DFT results

According to r2SCAN on r2SCAN+rVV10 geometries, a free-standing (111) slab of polar orthorhombic (Pca21) Hf0.5Zr0.5O2 with 5 cation layers (P ∥ c, alternating Hf/Zr planes, 4 H2O(ads)/45 Å² on each face) (remark: not checked against measurements; includes the effect of the field from its faces' net charge) has an excess energy per surface area (mean of both faces, relative to the crystal and free H2O at 0 K) of -0.219 J/m² and an energy relative to the bulk monoclinic (P21/c) phase and free H2O at 0 K of -7.5 meV per cation.

At the a collision-limit estimate on PBE0-D3(BJ) with Lindemann falloff level, the gas-phase reaction CH2CHI → CH2CH + I (remark: not checked against measurements) shows a log10 of an upper bound on the rate constant in s⁻¹ (300 °C, in 100 Pa of N2) of -10.2.

According to HSE, a Cr dopant on a Hf site (Cr_Hf) in m-hafnium oxide (remark: less sure for a partly filled d or f shell; a charge may not be stable; the host's gap may be too narrow; this method missed its lab check) has a transition level above valence band (+2/+1) of 0.24 eV and a transition level below conduction band (+2/+1) of 5.45 eV.

According to harmonic transition-state theory on r2SCAN+rVV10//rev-vdW-DF2, *OSiO → *SiO + *O on theta-CuAl2(001) (Al-terminated) (remark: the same calculation in rev-vdW-DF2 missed its lab check on barriers) has a log10 of the backward rate constant in s⁻¹ (300 °C, per site at unit coverages) of 3.8.

At the r²SCAN level, an O atom (neighbours Zn at 2.12 Å (which has 5 O), In at 2.14 Å (6 O), In at 2.23 Å (4 O), In at 2.25 Å (6 O); 3.32 Å from the defect) at an O vacancy (charge +1; the missing O was bonded to 2 In, 1 Ga and 1 Zn; nearest metals In at 1.7 Å, In at 1.9 Å, Ga at 2.2 Å, Zn at 3.0 Å and Ga at 3.4 Å) in amorphous In-Ga-Zn oxide (In:Ga:Zn = 3:1:2) (remark: not checked against measurements; a learned potential made the glass; it may ionize in a larger cell; this form is never the stable one in HSE06) shows an isotropic ¹⁷O hyperfine coupling of -40.4 MHz, a principal ¹⁷O hyperfine value (smallest in size) of -31.7 MHz, a principal ¹⁷O hyperfine value (middle in size) of -32.0 MHz and a principal ¹⁷O hyperfine value (largest in size) of -57.7 MHz.

According to rev-vdW-DF2, free-standing 2H-MoS2 monolayer with an B interstitial inside the layer has a most stable charge with Fermi level in mid gap of 1 e.

According to ωB97M-V//ωB97X-D3(BJ), an intermediate of the gas-phase ligand exchange Mo(CH2CHCH2)Cp(CO)2 + BH3 → MoHCp(CO)2 + BH2CH2CHCH2 (S = 0, new bonds formed and old bonds not yet broken) (remark: not checked against measurements) has an enthalpy at 298 K relative to the separated reactants of -58.5 kJ/mol.

According to HSE, a B dopant on a Si site (B_Si) in 4H-silicon carbide (P63mc) (4H polytype, charge 0, spin 1/2, on the hexagonal site of Si, about Cs symmetry, nucleus: Si with 4 C at 1.86 to 1.89 Å, 1.86 Å from the atom with the most spin, mean of 2 alike) has a net spin on the atom (in its Voronoi cell) of 0.006 electrons, a net s spin on the atom (in its PAW sphere) of -0.003 electrons, a net p spin on the atom (in its PAW sphere) of -0.006 electrons and a net d spin on the atom (in its PAW sphere) of 0.010 electrons.